orthorhombic LiTi2N3 [Immm]
functional: r2SCAN shifted to the HSE06 gap
calculated E_onset − Eg: 0.85 eV
direct optical absorption onset E_onset at 10 μm⁻¹: 2.15 eV
absorption coefficient at 589 nm from direct transitions: 8.6 per μm
limiting efficiency of a 0.5-micrometre-thick solar cell based on the direct absorption spectrum: 11.6 %

triclinic AgSe [P-1]
functional: r2SCAN shifted to the HSE06 gap
calculated E_onset − Eg: 0.22 eV
direct optical absorption onset E_onset at 10 μm⁻¹: 1.33 eV
absorption coefficient at 589 nm from direct transitions: 18 per μm
limiting efficiency of a 0.5-micrometre-thick solar cell based on the direct absorption spectrum: 17.0 %

tetragonal CsLiMgPo2 [I-4m2]
functional: r2SCAN shifted to the HSE06 gap+SOC
calculated E_onset − Eg: 0.07 eV
direct optical absorption onset E_onset at 10 μm⁻¹: 2.89 eV
absorption coefficient at 589 nm from direct transitions: 3.4 per μm
limiting efficiency of a 0.5-micrometre-thick solar cell based on the direct absorption spectrum: 27.2 %

CeS2I2 [P-1]
functional: r2SCAN+rVV10 shifted to the HSE06 gap
calculated E_onset − Eg: 0.16 eV
direct optical absorption onset E_onset at 10 μm⁻¹: 2.01 eV
absorption coefficient at 589 nm from direct transitions: 16 per μm
limiting efficiency of a 0.5-micrometre-thick solar cell based on the direct absorption spectrum: 24.7 %

monoclinic C26H20N2 [C2]
functional: r2SCAN+rVV10 shifted to the HSE06 gap
calculated E_onset − Eg: 0.00 eV
direct optical absorption onset E_onset at 10 μm⁻¹: 2.84 eV
absorption coefficient at 589 nm from direct transitions: 0.00 per μm
limiting efficiency of a 0.5-micrometre-thick solar cell based on the direct absorption spectrum: 11.9 %

rhombohedral Li4TbDy3Te8 [R-3m]
functional: r2SCAN+rVV10 shifted to the HSE06 gap
remark: 4f levels left out
calculated E_onset − Eg: 1.25 eV
direct optical absorption onset E_onset at 10 μm⁻¹: 2.85 eV
absorption coefficient at 589 nm from direct transitions: 0.00 per μm
limiting efficiency of a 0.5-micrometre-thick solar cell based on the direct absorption spectrum: 3.7 %

triclinic Ti6VO12 [P-1]
functional: r2SCAN+U shifted to the HSE06 gap
calculated E_onset − Eg: 0.07 eV
direct optical absorption onset E_onset at 10 μm⁻¹: 1.44 eV
absorption coefficient at 589 nm from direct transitions: 12 per μm
limiting efficiency of a 0.5-micrometre-thick solar cell based on the direct absorption spectrum: 30.4 %

orthorhombic BaCaMnSe3 [Cmcm]
functional: r2SCAN+rVV10 shifted to the HSE06 gap
calculated E_onset − Eg: 0.65 eV
direct optical absorption onset E_onset at 10 μm⁻¹: 3.48 eV
absorption coefficient at 589 nm from direct transitions: 0.00 per μm
limiting efficiency of a 0.5-micrometre-thick solar cell based on the direct absorption spectrum: 3.1 %